| Crystal | Symmetry | System | Method | Remark | Ionisation energy [eV] |
|---|---|---|---|---|---|
| Cs3AgF4 | Immm | (100) facet, 6.0 Å thick film | HSE | - | 4.06 |
| SrCaHgP2 | Cmc21 | (010) facet, 8.3 Å thick film | vdW-DF-C09 | - | 2.49 |
| Ba3NF3 | P21/m | (010) facet, 8.0 Å thick film | HSE | - | 2.58 |
| Ag2InGaTe4 | I-42m | (100) facet, 6.3 Å thick film | HSE | - | 5.21 |
| RbKNaSb | F-43m | (110) facet, 14.4 Å thick film | r²SCAN | - | 2.23 |
| PbPo | Fm-3m | (110) surface, 13.9 Å film | r²SCAN | - | 4.71 |
| YHOS | P21/m | (010) facet, 7.7 Å thick film | r2SCAN+D3(BJ)-ATM | - | 5.19 |
| ScTaN2 | P63/mmc | (11-20) facet, 6.1 Å thick film | GGA-PBEsol | - | 3.53 |
| TiSn3S2Se6 | - | Te substituting for S (next to 2 Sn and 1 Ti) in a sheet, 25% Te | SCAN | doubtful | 6.05 |
| GaAl4PSb4 | Imm2 | (100) facet, 6.4 Å thick film | WC | - | 4.94 |
| Mg2ZnO3 | - | film with its surfaces parallel to the (001) planes, thickness ≈ 13 Å, indexed as {100} in the underlying cubic cell, Hg substituted for the outermost Zn | HSE12s | - | 3.24 |
| InGa4AsSb4 | Imm2 | (100) facet, 8.7 Å thick film | GGA-PBEsol | - | 4.67 |
| BeCd3Te4 | I-42m | (100) surface, 15.7 Å film | WC | - | 5.36 |
| SnGeSb4Te8 | C2/m | nanosheet, 2-layer slab | r²SCAN | - | 4.70 |
| KBiSeTe | R3m | (11-20) facet, 4.4 Å thick film | HISS+SOC | - | 4.96 |
| InMnI3 | C2/m | (001) facet, 10.6 Å thick film | GGA-PBEsol | not the ground state | 5.59 |
| SrBe2N2 | I4/mcm | (100) facet, 11.2 Å thick film | r2SCAN+rVV10 | - | 4.92 |
| Cs2N3Br | P4/mbm | (100) facet, 9.4 Å thick film | HSEsol | - | 5.74 |
| BiAsSe3 | - | neutral Se vacancy (next to 3 Bi) in a sheet, 45-atom cell | r²SCAN | - | 5.44 |
| BaSiTe3 | P-1 | (100) facet, 5.6 Å thick film | r²SCAN | - | 5.15 |
| PbSnSe2 | P4/nmm | (001) facet, 12.1 Å thick film | mBEEF | - | 4.04 |
| HfZrS2Se2 | - | Te substituting for S (next to 2 Hf and 1 Zr) in a sheet, 1 out of 12 | HISS+SOC | doubtful | 6.51 |
| RbNa2TaSe4 | I-42m | (100) facet, 15.1 Å thick film | GGA-PBEsol | - | 5.84 |
| Al5P4Sb | I-4 | (100) surface, 13.3 Å film | GGA-PBEsol | - | 5.01 |